Crystal & Space group & System & Functional & Remark & Result \\
\hline
adsorbed Ag monomer at a type-B step (triangular microfacet) on Re(0001) & - & - & r2SCAN+rVV10 & - & closest Re contact distance at the base of the step 2.75 angstrom; q$_{Bader}$ at the step foot -0.06 e; absolute value of the Hirshfeld magnetic moment at the step's foot 0.00 μB \\
wurtzite GaN & #186 & Ca-Fe pair ($\mathrm{Ca_{Ga}}$–$\mathrm{Fe_{Ga}}$), charge +1, spin 5/2, about Cs symmetry, nucleus: Fe with 4 N at 1.83 to 1.94 Å, part of the defect and with the most spin & r2SCAN on HSE06 geometries & transition-metal guests' couplings missed their lab check; the ground state is unsure; the orbital term is left out, and may be large & isotropic component of the ⁵⁷Fe A tensor -7.89 MHz; ⁵⁷Fe dipolar hyperfine parameter A$_{dip}$ (A∥ = A$_{iso}$ + 2A_dip) -1.29 MHz \\
the aqueous cleavage of the Si-N bond of Si(OH)3-NHSiH3 (a cluster model of silicon nitride) by H3PO4 & - & 2 further explicit waters, etchant at 1 mol/L, associative path & ωB97M-V/SMD//B3LYP-D4 & this method missed its lab check; ωB97M-V's Si-N barriers are far below those from measured etch rates & Gibbs free energy barrier at 25 °C (largest rise from the reactants or any preceding minimum) 36.8 kJ mol⁻¹; common logarithm of the transition-state theory (TST) rate per bond per second in 1 molar etchant at 25 °C 6.4; log_10 of the second-order transition-state theory rate constant per bond in M⁻¹ s⁻¹ (25 °C, dilute limit) 6.4 \\
wurtzite ZnO & #186 & C interstitial defect ($\mathrm{C_{i}}$), q = +1, 1 unpaired spin & PBEsol & from a small supercell, whose images affect the defect strongly; rough, as an atom is too loosely held to be harmonic & on-site spring constant k$_{min}$ of carbon in the most compliant direction 3.8 eV/Å²; middle eigenvalue of the on-site force-constant matrix of C 11.3 eV/Å²; on-site IFC of C (stiffest axis) 71.7 eV/Å² \\
hexagonal ZrB$_2$ & #191 & AlB$_2$ prototype, [0001] tensile loading, all other stresses zero & PBEsol & - & true stress at 1% elongation 3.94 GPa; true stress at 2.5% elongation 9.60 GPa; true stress at 5% elongation 18.3 GPa; true stress at 7.5% elongation 26.0 GPa; true stress at 10% elongation 32.7 GPa; true stress at 12.5% elongation 38.3 GPa \\
amorphous In-Ga-Zn-O (In:Ga:Zn = 4:1:1) & - & Zn atom (neighbours O at 1.93, 1.93, 1.97 and 1.99 Å; nearest metal Ga at 3.15 Å), defect-free quenched configuration #7 & LAK ΔSCF on r2SCAN geometries & not checked against measurements; a learned potential made the glass & Zn 2p chemical shift in binding energy, referenced to the average of all Zn sites in the defect-free film -0.35 eV \\
β-Si$_3$N$_4$ & #176 & Mg-O pair ($\mathrm{Mg_{Si}}$–$\mathrm{O_{i}}$), charge -1, spin 1/2, about Cs symmetry, nucleus: Si with 4 N at 1.71 to 1.79 Å, 2.5 Å from the atom with the most spin, mean of 2 alike & PBEsol on HSE06 geometries & the isotropic part lacks core polarization & ²⁹Si isotropic hyperfine coupling constant -4.21 MHz; A$_{dip}$(²⁹Si) (A∥ = A$_{iso}$ + 2A_dip) -2.19 MHz \\
4H-SiC (11$\bar{2}$0), clean & - & surface C atom (bonded to C and 3 Si; 0.1 Å above the adsorbate-free surface's top heavy atom) beside adsorbed atomic O, adsorbed at a surface density of 0.93 × 10¹⁴ per cm² & r2SCAN on r2SCAN+rVV10 geometries & a bond of the surface opens & ground-state Bader charge of C -1.99 e; final-state Bader charge of C, including the core-hole charge -1.99 e \\
bare (111) surface of cubic bixbyite In$_2$O$_3$ & - & surface In atom (bonded to 5 O, and to S of the adsorbate; 1.2 Å below the adsorbate-free surface's top heavy atom) beside intact adsorbed EtSH, adsorbed at a surface density of 0.56 × 10¹⁴ per cm² & r2SCAN+rVV10 & at best metastable, as a reacted form is lower & minimum In–O bond length 2.12 angstrom; distance from In to its farthest bonded O neighbor 2.23 angstrom; In(surface)-S(adsorbate) bond distance 2.81 angstrom \\
a-SiO$_2$ with OH:Si = 1:6 (Si$_{36}$O$_{75}$H$_6$ cell) & - & reaction Si-O + CH3OH → Si-OCH3 + H-O of one molecule with one Si-O bond, product of attack on a representative 1.62 Å Si–O bond, attacked Si initially coordinated by 4 O, leaving O by 2 Si at 128° to that bond & r2SCAN+rVV10 & the glass is a bond-switching model & Si(attacked)–O(leaving) distance 3.12 angstrom; r(Si_attacked–O_molecule) 1.62 angstrom; internuclear distance r from the transferred H to the O of the attacking molecule 3.58 angstrom; interatomic distance between the departing O and the migrating H 0.97 angstrom \\
solid Lu(bipy)(C6H9O2)3 (C6H9O2 has SMILES CCC(=O)C=C(C)[O-]) & - & hypothetical molecular crystal, P21/c, primitive cell containing 4 f.u., structure prototype: the Er analog & rev-vdW-DF2 & - & crystal density 1.659 g/cm^3; unique-axis cell parameter 22.787 angstrom \\
Co & P63/mmc & Y on Co's site at the basal ⟨a⟩ edge dislocation, Burgers vector 1/3⟨11-20⟩, line along ⟨1-100⟩, glide plane (0001), one defect per 8.7 Å of line & RPBE & - & shortest bond length of Y at the dislocation core 2.65 angstrom; Löwdin atomic charge of Y at the dislocation core -0.47 e; Hirshfeld moment on the Y atom at the dislocation core 0.29 μB; distance of the lowest-energy site from the dislocation core centre 2.2 angstrom; excess Voronoi volume of its most stable site in the clean dislocation core 5.4 % \\
a-In-Zn-O (cation ratio In:Zn = 1:3) & - & Zn atom (bonded to 4 O; 3.73 Å from the defect) at an O vacancy holding one H (charge -1; as H on metal; the missing O was bonded to 1 In and 3 Zn; nearest metals Zn at 1.9 Å, Zn at 2.1 Å, Zn at 2.1 Å, In at 2.2 Å and Zn at 3.1 Å) & r2SCAN & such values missed their lab check; a learned potential made the glass; it may ionize in a larger cell; metals trap two of the electrons, and in HSE06 such forms are almost never as stable as charge +1 & zinc-67 quadrupolar coupling C_Q 18.5 MHz; EFG asymmetry parameter η 0.80 \\
wurtzite BeO & #186 & Cu interstitial defect ($\mathrm{Cu_{i}}$), ground-state configuration along the migration path & PBEsol & a rival form or path lies close; not checked against measurements & defect relaxation volume for q = 0 18.3 Å^3 \\
pre-reactive complex for gas-phase ligand exchange between HfH$_2$I$_2$ and AlH$_3$ to form HfH$_3$I and AlH$_2$I & - & calculated as a singlet & PW6B95-D3(BJ)//ωB97X-D3(BJ) & not checked against measurements & relative enthalpy ΔH at 298 K (isolated reactants taken as zero) -190.7 kJ mol⁻¹ \\
SiO$_2$ (amorphous, surface OH: 4.1 nm⁻²) & - & band of the antisymmetric Mo-Cl stretch of Cl bonded to Mo (one mode per cell) at the reacting site after the step O-H* + (O)2MoCl3* → (O)3MoCl2* + HCl (earlier: MoCl5 binds at O-H and loses Cl as HCl, then the grafted group loses Cl as HCl to another O-H), 1.5 nm² per periodic cell & rev-vdW-DF2 & such values missed their lab check in r2SCAN+rVV10; one small patch, and a learned potential made the glass; the product may have lower forms; less sure, as it couples to atoms that were held & ω$_{harm}$ 396 1/cm \\